Compound, Space group, Case, Method, Remark, Surface energy per unit area [J m-2]
triclinic Ba3SrSb2O9, P-1, (10-1) facet, r2SCAN meta-GGA, perhaps lowered by a distortion, 1.09
FeCo8, I4/mmm, (211) surface, r2SCAN meta-GGA, -, 2.74
FeSb2, Pnnm, (001) surface, r2SCAN meta-GGA, -, 0.95
PrSn2, Cmmm, (151) surface, r²SCAN+rVV10, -, 0.87
orthorhombic manganese aluminum boride (Mn3Al2B2), Cmmm, (150) facet, r2SCAN meta-GGA, -, 2.19
monoclinic AgSbS2, C2/c, (110) facet, r²SCAN+rVV10, -, 0.47
tetragonal LaTi2Rh2 intermetallic, I4/mmm, (103) facet, r2SCAN meta-GGA, -, 1.54
HfVMo, Imma, (101) surface, r2SCAN meta-GGA, -, 2.70
orthorhombic P2O3F4, Pcca, (211) facet, r²SCAN+rVV10, -, 0.16
cubic scandium carbide (Sc4C3), I-43d, (100) facet, r²SCAN+rVV10, -, 2.10
orthorhombic strontium vanadium oxide (SrV2O6), Pnma, (010) facet, r²SCAN+U, -, 0.64
hexagonal ThFeCo4 intermetallic, P-6m2, (21-31) facet, r2SCAN meta-GGA, -, 1.97
Th2Zn17-type Sm2Fe15Al2, -, (10-11) facet, r2SCAN meta-GGA, -, 1.82
tetragonal silver indium aluminum telluride (Ag2InAlTe4), I-4, (110) facet, r²SCAN+rVV10, perhaps lowered by a distortion, 0.59
monoclinic calcium nitride (Ca3N2), C2/m, (20-1) facet, r2SCAN meta-GGA, -, 0.55
cubic Fe13Pt3 intermetallic, Pm-3m, (211) facet, r2SCAN meta-GGA, -, 2.44